Simulation summary

[GGA-PBEsol] Ti diffusion along the (11-21)[1-100] symmetric tilt grain boundary in hcp Ru (remark: the same calculation in r2SCAN missed its lab check): E_m of the substitutional Ti–Ru vacancy pair along [11̄00] = 1.55 eV, E_m of the substitutional Ti–Ru vacancy pair along [112̄6̄] = 1.57 eV